Computed values

CdMg₃Te₄ in P4̄m2, tetragonal, magnesium vacancy (V_{Mg}), Wyckoff position 2f (0.5, 0.5, 0.25)
functional: r2SCAN+rVV10 with HSE06 band edges
unpaired electron number in the q = +2 state: 0.00
unpaired electron number in the q = -1 state: 1
unpaired electron number in the q = -2 state: 0.00

GaAlAs (Ga fraction 0.364) in F4̄3m, cubic, random solid solution
functional: HSE
theoretical band gap: 2.07 eV

CuGaSeS in I212121, Cu on Ga's site, in the growth that favours it most
functional: r2SCAN with HSE06 band edges
remark: further charges may be stable
defect formation energy ΔH_D,q (q = -2, E_F = E_V): 2.21 eV

zinc-blende GaAs, oxygen-gallium pair (O_{As}–Ga_{As})
functional: r²SCAN
pair binding energy (positive if bound) for Ga_{As} (q = 0) + O_{As} (q = +1) -> (Ga_{As}-O_{As}) (q = +1): 0.42 eV
pair binding energy (positive if bound) for Ga_{As} (q = -1) + O_{As} (q = +1) -> (Ga_{As}-O_{As}) (q = 0): 0.59 eV
pair binding energy (positive if bound) for Ga_{As} (q = -2) + O_{As} (q = +1) -> (Ga_{As}-O_{As}) (q = -1): 0.82 eV

SrZr₀.₆₂₅Hf₀.₃₇₅O₃ in Pnma, orthorhombic, random solid solution
functional: r²SCAN
mean nearest-neighbour Zr–O distance: 2.10 angstrom
mean nearest-neighbour Hf–O distance: 2.09 angstrom

ZrHfO₄ in Pc, monoclinic, vacancy-tungsten pair (V_{Zr}–W_{Hf}), ordered alloy structure
functional: r²SCAN
remark: a level of W_Hf–v_Zr may be missing
metastable (0/-1) level relative to the valence band maximum: 0.84 eV
metastable (-1/-2) level relative to the valence band maximum: 0.74 eV
metastable (-4/-5) level relative to the valence band maximum: 4.65 eV
metastable (-5/-6) level relative to the valence band maximum: 4.53 eV

Fe₂W in P6₃/mmc, hexagonal, (101̄1) surface, top layer half a plane of Fe, then 2 Fe
functional: r²SCAN
surface relaxation Δz of the outer Fe atoms (relative to the slab center, outward positive): -0.21 angstrom

monoclinic HfO2 in P21/c, La on Hf's site, in the growth that favours it most
functional: r2SCAN with HSE06 band edges
formation energy with the Fermi level at midgap: 1.19 eV

rutile-like CoC₄N₆, (100) surface, top layer N (out of 3 N), then half a plane of C, 2 N (out of 3 N) and Co
functional: r²SCAN
m_loc of the uppermost Co sites: 2.51 μB

YPdZn2 in Cmcm, (010) surface, ending in Y over 2 Zn
functional: r²SCAN
surface relaxation Δz of the outer Y atoms (relative to the slab center, outward positive): -0.14 angstrom

La2NiRhGe4 in Amm2, (100) surface, ending in LaNiGe2 over LaRhGe2 and, on the other side, ending in LaRhGe2 over LaNiGe2
functional: r²SCAN
avg. surface energy γ_s: 1.13 J m⁻²
mean direction-averaged surface stress (tensile positive): 2.2 N/m

AlInCu₂S₄ in I4̄2m, tetragonal, substitutional magnesium impurity at the indium site (Mg_{In}), under the most favorable growth conditions for the defect
functional: r2SCAN with HSE06 band edges
formation energy with the Fermi level at midgap: 0.07 eV